Simulation summary

We ran CCSD(T)//ωB97X-D3(BJ) on dissociative electron attachment to gas-phase GeF(NH2) yielding Ge(NH2)⁻ + F (remark: not checked against measurements) and found that its 0 K thermochemical threshold energy is 5.29 eV.

We ran r2SCAN-D4//ωB97X-D3(BJ) on the gas-phase DEA channel GeF(OH)2 + e⁻ → GeF(OH)⁻ + OH (remark: not checked against measurements) and found that its 0 K thermochemical threshold energy is 1.59 eV.

When the gas-phase dissociative ionization e⁻ + Si(SiH3)2 → Si(SiH3)⁺ + SiH3 + 2 e⁻ is calculated with B2GP-PLYP-D3(BJ)//ωB97X-D3(BJ) (remark: not checked against measurements), the 0 K thermochemical threshold energy is 10.25 eV.

We ran ωB97M-V//ωB97X-D3(BJ) on the gas-phase dissociative electron attachment e⁻ + InMe(SiMe3) → InMe⁻ + SiMe3 (remark: not checked against measurements) and found that its 0 K thermochemical threshold energy is 1.03 eV.